Simulation summary

tetragonal Ag<sub>2</sub>Bi<sub>2</sub>ZrO<sub>4</sub>Se<sub>2</sub> (I4/mmm, no. 139), (001)-plane biaxial strain: -0.75%
functional: r²SCAN
photon energy at which the absorption coefficient reaches 10 μm⁻¹: 1.758 eV
R at 589 nm: 32.49 %
refractive index n (λ = 589 nm): 3.400
refractive index n (λ = 193 nm): 1.907
k (193 nm): 1.827

Ge3Sn4C5 (P3m1)
functional: PET-OMat-S (machine-learned potential)
cell volume per atom: 16.9 A^3/atom

BiMnO3 (R3m)
functional: MS-B86bl
D(E) averaged from about 0.2 eV below to about 0.2 eV above E<sub>F</sub>: 0.122 states/eV per atom
near-E<sub>F</sub> spin polarization: 100 %
largest on-site spin moment: 3.768 Bohr magnetons
measured: BiMnO3 (monoclinic perovskite, C2): ordered moment 3.2 μB (for Mn, 20 K, neutron powder diffraction)

cubic KRbU<sub>2</sub>O<sub>6</sub> (Fm-3m, no. 225), [111] axis strained by +3%, remaining dimensions unchanged
functional: LDA+U
largest on-site spin moment: 0.866 Bohr magnetons
ΔE vs. the undeformed cell: 9.470 meV per atom
uniaxial stress (+ tensile, − compressive): 6.329 GPa

tetragonal Sr<sub>2</sub>ZrAu<sub>3</sub>Sb<sub>4</sub> (P-4m2, no. 115)
functional: HSE
computed band gap: 0.00 eV

trigonal CdHg<sub>3</sub>Zn<sub>4</sub>Te<sub>8</sub> (P3m1, no. 156)
functional: GGA-PBEsol
single-crystal elastic constant C44: 15.40 GPa
polycrystalline Poisson's ratio ν (Hill average): 0.328
longitudinal sound velocity v<sub>l</sub> (polycrystalline): 3.196 km s⁻¹
polycrystalline transverse sound velocity: 1.617 km s⁻¹
Θ<sub>D</sub> (elastic): 171.7 K

monoclinic YCoNi<sub>3</sub>Sn<sub>6</sub> (Cm, no. 8), (001)-plane biaxial strain: -1%
functional: r²SCAN
cell volume per atom: 19.1 A^3/atom

hexagonal HgZnSSe (P6<sub>3</sub>mc, no. 186)
functional: PET-OMat-S (machine-learned potential)
remark: without LO-TO splitting
maximum zone-center phonon frequency (no LO-TO splitting): 304 cm^-1

cubic VMo<sub>3</sub> (Fm-3m, no. 225), 7.5 GPa
functional: r²SCAN
remark: doubtful: two programs disagree under PBEsol
refractive index n (λ = 589 nm): 3.763
k (589 nm): 3.872
k (193 nm): 3.326

2H-VTe2 (P63/mmc)
functional: AM05+SOC
net magnetic moment μ: 0.29 μ_B/atom

hexagonal TiZnAl (P6<sub>3</sub>/mmc, no. 194), +2% axial strain in the [1-100] direction
functional: DFT-LDA
remark: doubtful
D(E) averaged from about 0.2 eV below to about 0.2 eV above E<sub>F</sub>: 0.505 states/eV per atom

RuAgCo (Pmm2), on the lattice of RuIrCo
functional: r²SCAN
R at 589 nm: 66.89 %
refractive index n (λ = 589 nm): 3.666
k (589 nm): 4.746
refractive index n (λ = 193 nm): 1.032
k (193 nm): 1.997

rhombohedral PdPt<sub>2</sub>Si<sub>4</sub> (R-3m, no. 166), -2.4% (0001) biaxial strain, out-of-plane dimension fixed
functional: v2-sregTM
D(E) averaged from about 0.2 eV below to about 0.2 eV above E<sub>F</sub>: 0.321 states/eV per atom

rhombohedral KYbO<sub>2</sub> (R-3m, no. 166)
functional: GGA-PBEsol
m<sub>e</sub>*: 0.63 m_e

rhombohedral Pb<sub>3</sub>Sn<sub>2</sub>S<sub>2</sub>Te<sub>3</sub> (R3m, no. 160)
functional: PET-OMat-S (machine-learned potential)
cell volume per atom: 31.0 A^3/atom

O1-NiO2 (P-3m1), -0.8% uniaxial strain along [1-100]
functional: PBEsol+DMFT
largest local d moment surviving at long times in the paramagnet: 0.040 Bohr magnetons
maximum short-time (τ = 0) d-shell moment: 1.190 Bohr magnetons

tetragonal MgNa<sub>2</sub>SiSe<sub>4</sub> (I-42m, no. 121)
functional: GGA-PBEsol
cell volume per atom: 27.3 A^3/atom

tetragonal Ba<sub>2</sub>MgS<sub>2</sub>Br<sub>2</sub> (I4/mmm, no. 139), (001)-plane biaxial strain: +2.4%
functional: DFT-LDA
ΔE vs. the undeformed cell: 8.588 meV per atom
average in-plane stress (tensile positive): 2.070 GPa

monoclinic Al<sub>2</sub>Ga<sub>2</sub>S<sub>5</sub>Se (C2, no. 5), (001)-plane biaxial strain: -0.75%
functional: r²SCAN
m<sub>e</sub>*: 0.46 m_e

orthorhombic Ni<sub>3</sub>Cd (Pmm2, no. 25)
functional: HSE
remark: doubtful: it includes the strain energy of another functional's geometry
E<sub>form</sub>: 0.07 eV/atom

rhombohedral CuGeF<sub>6</sub> (R-3, no. 148)
functional: GGA-PBEsol
net magnetic moment μ: 0.12 μ_B/atom

monoclinic Cr<sub>3</sub>NiP<sub>4</sub> (Cm, no. 8)
functional: PET-OMat-S (machine-learned potential)
G<sub>VRH</sub>: 96.20 GPa
VRH Young's modulus: 235.1 GPa
highest zone-center phonon frequency of the computed cell: 429.5 cm^-1
energy difference ΔE with respect to the Pm ordered configuration: 30.45 meV per atom
polycrystalline Poisson's ratio ν (Hill average): 0.222
longitudinal sound velocity v<sub>l</sub> (polycrystalline): 6.887 km s⁻¹

rhombohedral Ag<sub>7</sub>Cu (R-3m, no. 166), (0001)-plane biaxial strain: -2%
functional: MEAM (force field)
ΔE vs. the undeformed cell: 8.690 meV per atom
average in-plane stress (tensile positive): -4.517 GPa

monoclinic Mg<sub>3</sub>Y<sub>2</sub>Co<sub>2</sub> (C2/m, no. 12), (010)-plane biaxial strain: +4.5%
functional: GGA-PBEsol
D(E) averaged from about 0.2 eV below to about 0.2 eV above E<sub>F</sub>: 0.820 states/eV per atom
ΔE vs. the undeformed cell: 11.47 meV per atom
average in-plane stress (tensile positive): 1.810 GPa

GaB<sub>3</sub>N<sub>2</sub>P<sub>2</sub>, 2D form, uniaxially strained in-plane by +2%, normal to a shortest lattice vector
functional: HSEsol
computed band gap: 2.49 eV

Pb3Zn2STe4 (R3m), at 1.5 GPa
functional: HSE
computed band gap: 0.30 eV

monoclinic Ge<sub>3</sub>SiC<sub>2</sub> (Cm, no. 8), 7.5 GPa
functional: PET-OMat-S (machine-learned potential)
cell volume per atom: 14.2 A^3/atom

rhombohedral NbGaO<sub>2</sub> (R-3m, no. 166)
functional: MACE-MPA-0 (machine-learned potential)
single-crystal elastic constant C44: 35.31 GPa
polycrystalline Poisson's ratio ν (Hill average): 0.247
longitudinal sound velocity v<sub>l</sub> (polycrystalline): 4.645 km s⁻¹
polycrystalline transverse sound velocity: 2.694 km s⁻¹
Θ<sub>D</sub> (elastic): 371.3 K

cubic InS (Pm-3m, no. 221)
functional: GW (G0W0@PBEsol)
D(E) averaged from about 0.2 eV below to about 0.2 eV above E<sub>F</sub>: 0.244 states/eV per atom
mean magnitude of the group velocity on the Fermi surface: 10.91 10⁵ m/s

tetragonal Cr<sub>2</sub>Ru<sub>3</sub>Sn (P4/mmm, no. 123)
functional: optB88-vdW
computed band gap: 0.00 eV

orthorhombic In<sub>3</sub>B<sub>2</sub>As<sub>5</sub> (Imm2, no. 44)
functional: DFT-LDA
remark: doubtful: it includes the strain energy of another functional's geometry
E<sub>form</sub>: 0.07 eV/atom

monoclinic Ag<sub>2</sub>AuIn<sub>4</sub> (C2/m, no. 12)
functional: SevenNet-l3i5 (machine-learned potential)
remark: doubtful: it relaxed to a cell whose proportions differ from the given one's by over 8%
G<sub>VRH</sub>: 9.01 GPa
VRH Young's modulus: 25.53 GPa
polycrystalline Poisson's ratio ν (Hill average): 0.416
longitudinal sound velocity v<sub>l</sub> (polycrystalline): 2.719 km s⁻¹
polycrystalline transverse sound velocity: 1.030 km s⁻¹
Θ<sub>D</sub> (elastic): 120.0 K